Simulation summary

| Formula | Symmetry | Case | Theory | Remark | Result | experiment |
|---|---|---|---|---|---|---|
| beta-silver gallate | - | substitutional germanium on the gallium site, sublattice concentration 1/8 | r2SCAN | - | computed widest DOS gap near the Fermi level E_F 0.583 eV; computed electronic gap between occupied and empty levels 0.000 eV | undoped AgGaO2 (β, Pna21): band gap 2.1 eV |
| Pb4SO7 | R3, no. 146 | - | r2SCAN | doubtful: the cell and its end members may not have kept one structure | energy of mixing ΔE_mix (reference states: PbO2 and PbS2, both in space group Pa-3) 142.8 meV atom⁻¹ | - |
| Ba4Ru4AsP3F4 | I4mm, no. 107 | - | PBEsol | - | energy of mixing ΔE_mix (reference states: BaRuPF and BaRuAsF, both in space group P4/nmm) -0.427 meV atom⁻¹ | - |
| (11-20)-oriented Pd2In3 surface | P-3m1, no. 164 | slab thickness = 9.1 Å | HSE06 | doubtful: it includes the strain energy of another functional's geometry | γ_surf 0.90 J/m2 | - |
| Pt7Zn2 | P-31m, no. 162 | - | HSEsol | - | mean atomic volume 14.4 Å³ per atom | - |
| MgMn2O8 | P-3m1, no. 164 | two-dimensional structure, 2-layer stack | HSE06+D3 | - | computed E_gap 3.10 eV | - |
| trirutile-type MgBi2O6 | - | substitutional gold on the magnesium site, sublattice concentration 1/4 | r2SCAN+rVV10 | - | substitution energy E_sub 7.15 eV | - |
| K2SnSeTe | P21/m, no. 11 | - | PET-OMAD-S (machine-learned potential) | - | G_Hill 9.53 GPa; Hill Young's modulus E_H 23.46 GPa; maximum zone-centre phonon frequency ω_max of the modelled cell 216.0 1/cm; ν (Hill average) 0.231; longitudinal sound velocity v_l (polycrystalline) 2.792 km s⁻¹; S-wave velocity of the polycrystalline material 1.651 km s⁻¹ | - |
| MgScAlO4 | Imma, no. 74 | neutral fluorine interstitial, supercell of 28 atoms | MS2 | - | computed widest DOS gap near the Fermi level E_F 2.063 eV; computed electronic gap between occupied and empty levels 2.063 eV | - |
| MnFe7 | Cmmm, no. 65 | - | MACE-MPA-0 (machine-learned potential) | - | mean atomic volume 11.7 Å³ per atom | - |
| SrRh2P2 | I4/mmm, no. 139 | substitutional arsenic on the phosphorus site, sublattice concentration 1/10 | r2SCAN+SOC | doubtful: it includes the strain energy of another functional's geometry | substitution energy E_sub 0.36 eV | - |
| Mg4Pd3 | R-3 | Li substituting for Pd, 1 in 12 | vdW-DF3-opt1 | doubtful: it includes the strain energy of another functional's geometry | substitution energy E_sub 1.16 eV | - |
| β-magnesium molybdate | - | substitutional silicon on the magnesium site (site 2 of 2), sublattice concentration 1/4 | r2SCAN | - | net spin magnetic moment per cell 0.000 μ_B; maximum local spin moment 0.420 μ_B | - |
| BaAg3Sn | I4mm, no. 107 | - | PBEsol | - | mean atomic volume 25.1 Å³ per atom | - |
| antiperovskite Ca3SnO | - | substitutional lanthanum on the calcium site, sublattice concentration 1/21 | PBEsol | - | computed electronic gap between occupied and empty levels 0.000 eV | - |
| hexagonal cesium trichlorovanadate(II) | P63/mmc, no. 194 | (11-20)-oriented surface, slab thickness = 10.8 Å | HSEsol | not the ground state | maximum local spin moment 2.640 μ_B | - |